Calculated properties

r2SCAN+rVV10 run on PbY2I2 (R-3m) finished: formation energy per atom = -1.26 eV/atom
r2SCAN run on Sc2Hf3N4 (P-3m1) finished: formation energy per atom = -1.89 eV/atom
r2SCAN+rVV10 run on cubic Zr3TiO (No. 221) finished: formation energy per atom = -1.18 eV/atom
r2SCAN run on rhombohedral V13Mo26C26Cl (No. 148), spin polarization neglected finished: formation energy per atom = -0.18 eV/atom
r2SCAN+rVV10 run on tetragonal CdZn4TeSe4 (No. 119) finished: formation energy per atom = -0.73 eV/atom
r2SCAN run on rhombohedral CaWF6 (No. 148) finished: formation energy per atom = -3.21 eV/atom
HSE06 run on monoclinic AgZnGaTe3 (No. 8) finished: formation energy per atom = -0.46 eV/atom
r2SCAN run on orthorhombic Sc3PN (No. 63) finished: formation energy per atom = -1.54 eV/atom
r2SCAN run on hexagonal HfMn6Sn6 (No. 191) finished: formation energy per atom = -0.10 eV/atom
r2SCAN run on orthorhombic Ti18Nb12B36N (No. 38), spin polarization neglected finished: formation energy per atom = -0.92 eV/atom
LDA run on zinc blende InSb finished: formation energy per atom = -0.09 eV/atom; vs observed: formation enthalpy -7.44 kcal/mol (298 K)
r2SCAN+rVV10 run on monoclinic Tb3Si2S8I (No. 15) finished: formation energy per atom = -1.66 eV/atom
r2SCAN run on tetragonal Zn2GaVN4 (No. 82) finished: formation energy per atom = -0.60 eV/atom
r2SCAN run on orthorhombic Ti3PtC (No. 63) finished: formation energy per atom = -0.90 eV/atom
r2SCAN+rVV10 run on tetragonal AgZn2InPo4 (No. 121) finished: formation energy per atom = -0.20 eV/atom
r2SCAN run on rhombohedral Mg16B144AsN15 (No. 160), spin polarization neglected finished: formation energy per atom = -0.41 eV/atom